[r2SCAN + harmonic transition-state theory] SiO₂ on Si₀.₇₅Ge₀.₂₅(001) coherently strained to Si, Si dangling bond (backed by two Si and one Ge, a centre of the Pb family) near the interface, 0.9 Å into the Si0.75Ge0.25 from interface 1, total charge 0, reaction: Si-H + H2O → Si-OH + H2 (remark: one path at one site in one model; an end point may not be fully relaxed; only H's modes are counted; no tunnelling; not checked against measurements): ratio of reverse rate constants for H and D, kr(H)/kr(D), at 125 °C = 2.2, ratio of reverse rate constants for H and D, kr(H)/kr(D), at 400 °C = 2.1